First-principles data

orthorhombic Mg4Te3Se in Pmm2, #25
functional: r2SCAN+rVV10
crystal density: 3.70 g/cc
E_hull (compound itself excluded from the hull): 18 meV/atom
E_coh per atom: 3.31 eV atom⁻¹

orthorhombic CdSiAsP in I212121, #24
functional: r2SCAN
crystal density: 4.54 g/cc
E_hull (compound itself excluded from the hull): 6 meV/atom
E_coh per atom: 3.24 eV atom⁻¹

sphalerite (zinc(II) sulfide)
functional: r2SCAN+rVV10
crystal density: 4.18 g/cc
E_hull (compound itself excluded from the hull): -571 meV/atom
E_coh per atom: 3.35 eV atom⁻¹
experiment: density = 4 g/cm³ (sphalerite, 298 K), cohesive energy = 3.17 eV per atom (sphalerite)

tetragonal Mn2LaP2 in I4/mmm, #139
functional: r2SCAN
crystal density: 5.57 g/cc
E_hull (compound itself excluded from the hull): 9 meV/atom
E_coh per atom: 4.48 eV atom⁻¹
electronic DOS g(EF): 0.45 per eV per atom

tetragonal Pb2Sc4C in I4/mmm, #139
functional: r2SCAN
crystal density: 6.66 g/cc
E_hull (compound itself excluded from the hull): -20 meV/atom
E_coh per atom: 4.96 eV atom⁻¹
electronic DOS g(EF): 0.08 per eV per atom

triclinic ZrHf7O16 in P-1, #2
functional: r2SCAN
crystal density: 9.55 g/cc
E_hull (compound itself excluded from the hull): 0 meV/atom
E_coh per atom: 7.78 eV atom⁻¹

βI-lithium cobalt silicate
functional: r2SCAN+U
crystal density: 3.34 g/cc
E_hull (compound itself excluded from the hull): -33 meV/atom

Na4Zn3S5 in C2
functional: r2SCAN
crystal density: 2.99 g/cc
E_hull (compound itself excluded from the hull): 69 meV/atom
E_coh per atom: 3.04 eV atom⁻¹

tetragonal Ir4Y5Ge10 in P4/mbm, #127
functional: r2SCAN
crystal density: 8.86 g/cc
E_hull (compound itself excluded from the hull): 4 meV/atom
E_coh per atom: 5.47 eV atom⁻¹
electronic DOS g(EF): 0.35 per eV per atom

orthorhombic PdY in Pnma, #62
functional: r2SCAN
crystal density: 7.28 g/cc
E_hull (compound itself excluded from the hull): -63 meV/atom
E_coh per atom: 5.04 eV atom⁻¹
electronic DOS g(EF): 0.67 per eV per atom

orthorhombic InZn2Ca6 in Immm, #71
functional: r2SCAN+rVV10
crystal density: 2.90 g/cc
E_hull (compound itself excluded from the hull): 19 meV/atom
E_coh per atom: 2.40 eV atom⁻¹
electronic DOS g(EF): 0.59 per eV per atom

hexagonal Co5Si3 in P63/mcm, #193
functional: r2SCAN
crystal density: 7.20 g/cc
E_hull (compound itself excluded from the hull): 47 meV/atom
E_coh per atom: 5.02 eV atom⁻¹
electronic DOS g(EF): 0.59 per eV per atom